Calculations on the reaction Ru(cymene)(chd)* → Ru(cyclo[C(C(CH3)2)CHCHC(CH3)CHCH])(chd)* + H* on Ru(0001) precovered with 3.8 NH per nm² (1.59 nm² cell, chd: 1,3-cyclohexadiene, cymene: p-cymene) with RPBE//rev-vdW-DF2 (remark: the barrier may be too high, as the path starts above the reactants' lowest state; it binds differently on the clean surface) yield a change in transition-state energy from the clean surface, with both energies relative to the gas of 1.06 eV.
With r2SCAN+rVV10//rev-vdW-DF2, we obtain for *RhCl(CO)2 → *Rh(CO)2 + *Cl on CO*-precovered Rh(111), 7.9 CO* nm⁻² (1.01 nm² cell) (remark: the same calculation in rev-vdW-DF2 missed its lab check on clean surfaces' barriers; the barrier may be too high, as the path starts above the reactants' lowest state; the layer rearranges into a higher form than its reference, and a lower one may exist; the slab's lower magnetic state isn't used) a change in transition-state energy from the clean surface, with both energies relative to the gas of 1.57 eV.